DFT results

At the transition-state theory on rev-vdW-DF2//r²SCAN+rVV10 level, the reaction GaMe3 → GaMe2* + Me* (GaMe3 = trimethylgallium) at a full inhibitor layer of aniline (bound by aniline → C6H6N* + ½ H2; 4.5 per nm²), less one molecule per cell, on bare TiN(100) slab (supercell area 1.78 nm², p_gas = 10 Pa) (remark: not checked against measurements; from a constrained structure, not a true saddle; the product can fall back, so it assumes a further step that takes 1 s; with estimated vibrations) shows a log10 of the net rate per site in s⁻¹, ignoring competing reactions (150 °C) of -12.8, a log10 of the net rate per site in s⁻¹, ignoring competing reactions (250 °C) of -13.2 and a log10 of the net rate per site in s⁻¹, ignoring competing reactions (350 °C) of -13.5.
According to HSE06-D3(BJ)//r²SCAN+rVV10, the reaction O-H* + LaCp3 → O-La(C5H5)2* + CpH (LaCp3 = tris(cyclopentadienyl)lanthanum) at a full inhibitor layer of (dimethylamino)trimethylsilane (bound by SiMe3(NMe2) + H* → SiC3H9* + C2H7N; 2.8 per nm²) on a-SiO2 with an OH site density of 4.1 sites/nm² (surface cell area 1.45 nm²) (remark: not checked against measurements; one patch of a glass that a learned potential made; the slab has a lower form) has a reaction energy (from the separated reactants to the separated products) of 0.66 eV.
At the rev-vdW-DF2//r²SCAN+rVV10 level, the reaction HfCp(NMe2)3 → Hf(C5H5)(NMe2)2* + NMe2* (HfCp(NMe2)3 = (cyclopentadienyl)tris(dimethylamido)hafnium) at a full inhibitor layer of butyl(dimethylamino)dimethylsilane (bound by SiMe2(nBu)(NMe2) → SiC8H20N* + ½ H2; 1.9 per nm²) on clean Ru(0001) surface (surface cell area 1.57 nm²) (remark: not checked against measurements; the inhibitors move aside, over an unknown barrier) shows a transition-state energy (relative to the separated reactants) of 2.14 eV, an activation barrier (from the adsorbed state) of 2.81 eV and a shift of the transition-state energy by the inhibitor (inhibited less uninhibited surface, each at its best site) of 3.92 eV.
According to transition-state theory on r²SCAN+rVV10, HfCl4 adsorbed on a full inhibitor layer of aniline (bound by aniline + OH* → C6H6N* + H2O; 4.6 per nm²), less one molecule per cell, on hydroxyl-covered (-111) face of monoclinic-phase HfO2 with 2.3 singly coordinated and 2.3 bridging OH species per nm² (surface cell area 1.31 nm²) (remark: not checked against measurements; with estimated vibrations) has a Arrhenius activation energy of molecular desorption (250 °C) of 0.59 eV, a log10 of the prefactor of molecular desorption in s⁻¹ (250 °C) of 18.4, a log10 of the rate constant of molecular desorption in s⁻¹ (150 °C) of 11.4 and a log10 of the rate constant of molecular desorption in s⁻¹ (250 °C) of 12.7.
According to rev-vdW-DF2//r²SCAN+rVV10, the reaction Hf(NO3)4 → HfN4O12* (with its ring open) at a full inhibitor layer of butanethiol (bound by BuSH → C4H9S* + ½ H2; 6.1 per nm²), less one molecule per cell, on clean W(110) surface (surface cell area 1.48 nm²) (remark: not checked against measurements; other bonds change too; the inhibitors move aside, over an unknown barrier; the reference layer relaxed to a lower form) has a reaction energy (from the separated reactants to the adsorbed products) of -9.85 eV.
According to transition-state theory on rev-vdW-DF2//r²SCAN+rVV10, HfCl4 adsorbed on a full inhibitor layer of aniline (bound by aniline → C6H6N* + ½ H2; 3.7 per nm²), less one molecule per cell, on bare Cu(110) (1.08 nm² cell) (remark: not checked against measurements; with estimated vibrations) has a Arrhenius activation energy of molecular desorption (250 °C) of 1.99 eV, a log10 of the rate constant of molecular desorption in s⁻¹ (150 °C) of -6.4, a log10 of the rate constant of molecular desorption in s⁻¹ (250 °C) of -1.8 and a log10 of the rate constant of molecular desorption in s⁻¹ (350 °C) of 1.2.
According to transition-state theory on optB88-vdW//r²SCAN+rVV10, the reaction O-[C3H9Si]* + HfCl4 → O-HfCl3* + [C3H9Si]Cl at a full inhibitor layer of (dimethylamino)trimethylsilane (bound by SiMe3(NMe2) + H* → SiC3H9* + C2H7N; 3.4 per nm²) on Si(100)(2×1) saturated with one OH/H pair per dimer (all OH on one side of the row) (supercell area 1.18 nm², p_gas = 10 Pa) (remark: not checked against measurements; from a constrained structure, not a true saddle; the final products' energy is unknown; with estimated vibrations) has a log10 of the net rate per site in s⁻¹, ignoring competing reactions (150 °C) of -37.8, a log10 of the net rate per site in s⁻¹, ignoring competing reactions (250 °C) of -30.8 and a log10 of the net rate per site in s⁻¹, ignoring competing reactions (350 °C) of -26.1.